Computed values

Crystal	Symmetry	Case	Theory	Remark	Result
organosilicate glass (SiCOH) with one methyl group to three Si (modelled as Si30C10O55H30)	-	one triplet O2 molecule, at one cell's lowest site, centred 2.65 Å from the nearest atom of the undisturbed glass, closest contact O to H 2.66 Å	r2SCAN on r2SCAN+rVV10 geometries	not checked against measurements; the glass is a bond-switching model; the search can miss sites where the gas takes an electron or reacts	incorporation energy E_inc (free-gas reference, negative means bound) -0.07 eV
single interstitial Sb atom in a-Si₂N₂O	-	net charge 0, mean of per-cell minimum-energy sites	DD-PBE0 on r2SCAN geometries	not checked against measurements; a learned potential made the glass; the guest binds to a flaw of the glass in some cells; the glass settled further in some cells	solution energy relative to a free antimony atom 0.30 eV
trigonally bonded (sp²) a-BN	-	one HCl molecule, lowest-energy site in one cell, centered 2.63 Å from the nearest atom of the pristine glass, shortest contact H–N 1.47 Å	r2SCAN+rVV10	not checked against measurements; the glass is a bond-switching model; for the intact gas, which may also react with the glass	incorporation energy E_inc (free-gas reference, negative means bound) -0.15 eV; ZPE correction to the solution energy 0.04 eV
Ti₂AlN	P6₃/mmc, No. 194	Si_Al defect	r2SCAN	not checked against measurements	dissolution energy of Si with elemental bulk Si and Al as reference states -0.08 eV
a-SiC:H with 42 at.% H (modeled as Si₄₀C₄₄H₆₀)	-	one Ar atom, lowest-energy site in one cell, centered 2.3 Å from the nearest atom of the pristine glass, shortest contact Ar–H 2.39 Å	r2SCAN on r2SCAN+rVV10 geometries	not checked against measurements; the glass is a bond-switching model	incorporation energy E_inc (free-gas reference, negative means bound) 0.29 eV
CuAl₂ (copper dialuminide)	I4/mcm, No. 140	Mo_Cu defect, rich limits from the elemental reference phases or the onset of spontaneous vacancy formation, neglecting secondary compound phases	optB86b-vdW on r2SCAN geometries	not checked against measurements	dissolution energy of Mo from bulk Mo (Cu-rich) 1.18 eV; dissolution energy of Mo from bulk Mo (Al-rich) 0.70 eV
Al₃Sc (scandium trialuminide)	Pm-3m, No. 221	Pd_Al defect	RPBE on r2SCAN geometries	not checked against measurements	dissolution energy of Pd with elemental bulk Pd and Al as reference states -1.23 eV
Ta₄N₃	I4/mmm, No. 139	W_Ta defect, ordered alloy, lowest-energy inequivalent site, rich limits from the pure elements or spontaneous vacancy formation, competing phases ignored	RPBE on r2SCAN geometries	not checked against measurements	dissolution energy of W from bulk W (Ta-rich) 1.05 eV; dissolution energy of W from bulk W (N-rich) 0.97 eV
Nb (niobium)	Im-3m, No. 229	O bound to a monovacancy, O neighboring 5 Nb, incl. vacancy formation, μ_O from H₂O with H₂ as product	RPBE on rescaled r2SCAN geometries	not checked against measurements	dissolution energy neglecting zero-point vibrations 0.82 eV; impurity solution energy after r2SCAN zero-point correction 0.60 eV
hydrogenated amorphous silicon nitride (SiN:H) with 20% H (modelled as Si44N62H26)	-	one HF molecule, at one cell's lowest site, centred 2 Å from the nearest atom of the undisturbed glass, closest contact H to N 1.57 Å	rev-vdW-DF2 on r2SCAN+rVV10 geometries	not checked against measurements; the glass is a bond-switching model; for the intact gas, which may also react with the glass	incorporation energy E_inc (free-gas reference, negative means bound) -0.52 eV
MoC (molybdenum monocarbide)	P-6m2, No. 187	Al_Mo defect	r2SCAN	not checked against measurements	dissolution energy of Al with elemental bulk Al and Mo as reference states 2.87 eV
Ni2Si	Pnma	interstitial H, most stable site, H taken from H2 gas	r2SCAN+rVV10 on rescaled r2SCAN geometries	not checked against measurements	dissolution energy neglecting zero-point vibrations 0.95 eV; impurity solution energy after r2SCAN zero-point correction 0.96 eV